{"compound": "Ba2In7Sn", "space_group": "P-4m2", "method": "r2SCAN", "lattice constant a [Å]": 5.081, "unit-cell parameter c [Å]": 11.87, "calculated density [g/cm^3]": 6.485, "mean nearest-neighbour (NN) spacing [Å]": 3.096, "minimum distance from Ba to its nearest neighbors [Å]": 3.862, "maximum distance from Ba to its first-shell neighbors [Å]": 3.910}